With rVV10, we obtain for TlSnBr3 (R-3) an orientationally averaged effective hole mass (harmonic average) of 0.685 m0, a Hill shear modulus of 1.20 GPa, a polycrystalline Young's modulus (Hill) of 3.49 GPa, an elastic tensor component C11 of 21.23 GPa and an elastic tensor component C12 of 20.30 GPa.
Calculations on MgZn7S5Se3 (P3m1) with AM05 yield an orientationally averaged effective hole mass (harmonic average) of 0.398 m0.
Calculations on orthorhombic Ba1 O8 Sr3 (Immm) with DFT (PBEsol) yield an orientationally averaged effective hole mass (harmonic average) of 2.458 m0 and a highest Γ-point phonon frequency of the simulation cell of 934.5 cm-1.
With DFT-LDA, we obtain for CaO3 (Aea2) an orientationally averaged effective hole mass (harmonic average) of 1.741 m0.
With r²SCAN+rVV10, we obtain for SrPbHg2O2S2 (P3m1) (remark: doubtful) an orientationally averaged effective hole mass (harmonic average) of 0.689 m0.
Calculations on cubic Ba2 O6 Pd1 Ti1 (Fm3̄m) with r2SCAN meta-GGA (remark: doubtful) yield an orientationally averaged effective hole mass (harmonic average) of 2.929 m0.
With r2SCAN meta-GGA, we obtain for hexagonal Ag1 Cu1 Na2 Te2 (P6̄m2) an orientationally averaged effective hole mass (harmonic average) of 0.175 m0.
With r2SCAN meta-GGA, we obtain for trigonal O6 Sc2 Sr1 Ti1 (P3̄m1) (remark: doubtful) an orientationally averaged effective hole mass (harmonic average) of 1.605 m0.
Calculations on orthorhombic Be3 Mg1 Se3 Te1 (Pmm2) with r2SCAN meta-GGA yield an orientationally averaged effective hole mass (harmonic average) of 0.454 m0.
Calculations on CaB2HfO6 (R-3c) with DFT (PBEsol) yield an orientationally averaged effective hole mass (harmonic average) of 2.019 m0, a Hill shear modulus of 47.04 GPa, a polycrystalline Young's modulus (Hill) of 124.8 GPa, an elastic tensor component C11 of 242.8 GPa and an elastic tensor component C12 of 82.69 GPa.
With r²SCAN+D3(BJ), we obtain for trigonal Ca1 Li2 S2 (P3̄m1) an orientationally averaged effective hole mass (harmonic average) of 0.655 m0.
Calculations on tetragonal Ca1 Cu2 O4 Si1 (I4̄2m) with DFT (PBEsol) (remark: doubtful: the gap is so narrow that the bands may be inverted) yield an orientationally averaged effective hole mass (harmonic average) of 2.338 m0.
With DFT-LDA, we obtain for triclinic Al2 Ca1 Se1 Te3 (P1) (remark: doubtful) an orientationally averaged effective hole mass (harmonic average) of 0.903 m0.
Calculations on MgThBr6 (P-31m) with BEEF-vdW yield an orientationally averaged effective hole mass (harmonic average) of 2.367 m0, a Hill shear modulus of 4.44 GPa, a polycrystalline Young's modulus (Hill) of 11.52 GPa, an elastic tensor component C11 of 13.32 GPa, an elastic tensor component C12 of 4.15 GPa and an elastic tensor component C13 of 2.60 GPa.
Calculations on rhombohedral B2 Cd1 Ge1 O6 (R3̄) with r2SCAN meta-GGA (remark: doubtful) yield an orientationally averaged effective hole mass (harmonic average) of 1.666 m0.
With r²SCAN+SOC, we obtain for triclinic In2 N5 P1 Si2 Sr2 (P1) an orientationally averaged effective hole mass (harmonic average) of 1.666 m0.
With r2SCAN meta-GGA, we obtain for orthorhombic F5 Ga1 K1 Rb1 (Pmmm) (remark: doubtful) an orientationally averaged effective hole mass (harmonic average) of 4.257 m0.
Calculations on orthorhombic As1 Ca1 P1 Si1 (I2₁2₁2₁) with r²SCAN+D3(BJ) yield an orientationally averaged effective hole mass (harmonic average) of 0.361 m0.
Calculations on tetragonal Li3 Na1 Se2 (P4̄m2) with WC yield an orientationally averaged effective hole mass (harmonic average) of 0.664 m0.
Calculations on tetragonal Li2 Na1 Rb1 S2 (P4mm) with TASK (remark: doubtful) yield an orientationally averaged effective hole mass (harmonic average) of 1.315 m0.
With N12, we obtain for tetragonal Hg1 Na2 S2 (I4/mmm) (remark: doubtful) an orientationally averaged effective hole mass (harmonic average) of 1.264 m0.
Calculations on K3Ag3BiP (R3m) with r²SCAN+D3(BJ)-ATM+SOC yield an orientationally averaged effective hole mass (harmonic average) of 0.561 m0.
With r²SCAN+rVV10, we obtain for monoclinic Hg1 Pb1 S2 (Cm) an orientationally averaged effective hole mass (harmonic average) of 0.747 m0.
With r2SCAN meta-GGA, we obtain for CuInSiTe4 (I-4) an orientationally averaged effective hole mass (harmonic average) of 0.283 m0.
With DFT (PBEsol), we obtain for trigonal Li3 Lu1 Sc2 Te6 (P3̄1m) an orientationally averaged effective hole mass (harmonic average) of 0.261 m0, a Hill shear modulus of 26.72 GPa, a polycrystalline Young's modulus (Hill) of 64.90 GPa, a highest Γ-point phonon frequency of the simulation cell of 304.4 cm-1, a mixing enthalpy with respect to P3̄m1 LiLuTe₂ and P3̄m1 LiScTe₂ of 2.624 meV per atom and a polycrystalline Poisson's ratio ν (Hill average) of 0.214.
Calculations on BaAg2SiTe3Se (Cm) with r2SCAN meta-GGA yield an orientationally averaged effective hole mass (harmonic average) of 0.383 m0 and a highest Γ-point phonon frequency of the simulation cell of 397.1 cm-1.
With r²SCAN+D3(BJ), we obtain for tetragonal Ca1 N1 O2 Ta1 (I4/mcm) an orientationally averaged effective hole mass (harmonic average) of 0.396 m0.
With optB88-vdW, we obtain for rhombohedral As1 H3 K3 Na3 Sb2 (R3) an orientationally averaged effective hole mass (harmonic average) of 0.738 m0.
Calculations on monoclinic Ca2 Hf3 O8 (C2/m) with r2SCAN meta-GGA (remark: doubtful) yield an orientationally averaged effective hole mass (harmonic average) of 1.946 m0.
Calculations on tetragonal Ag1 Al1 O4 Si1 (I4̄) with r2SCAN meta-GGA (remark: doubtful) yield an orientationally averaged effective hole mass (harmonic average) of 4.763 m0.
Calculations on rhombohedral Ba4 S1 Se3 (R3̄m) with DFT-LDA yield an orientationally averaged effective hole mass (harmonic average) of 0.470 m0.
With r2SCAN meta-GGA, we obtain for monoclinic Ba5 O2 Se4 Sr1 (C2/m) an orientationally averaged effective hole mass (harmonic average) of 0.691 m0.